DFT results

| formula | symmetry | system | method | remark | result |
|---|---|---|---|---|---|
| GeSi3 | P-4m2 | H on Ge's site, an ordered alloy | r²SCAN with HSE06 band edges | a less sure level; this method missed its lab check on levels | zero phonon line (hole capture at charge -1) 0.74 eV; relaxation energy (hole capture at charge -1) 0.27 eV; mean phonon energy (hole capture at charge -1) 37 meV; lower bound on the Huang Rhys factor (hole capture at charge -1) 7.4; classical barrier to nonradiative capture (hole capture at charge -1) 0.20 eV; emission width at 300 K (hole capture at charge -1) 0.30 eV |
| amorphous Ga$_2$O$_3$ | - | Ga atom (bonded to 5 O; 3.92 Å from the defect) at interstitial H (charge -1; as a hydroxyl; nearest metals Ga at 2.4 Å, Ga at 2.5 Å, Ga at 2.5 Å, Ga at 2.6 Å and Ga at 2.9 Å) | LAK on r²SCAN geometries | such values missed their lab check; a learned potential made the glass; metals trap two of the electrons, and in HSE06 such forms are almost never as stable as charge +1; the sign means little, as η is near 1 | quadrupole coupling C_Q of ⁷¹Ga -14.3 MHz |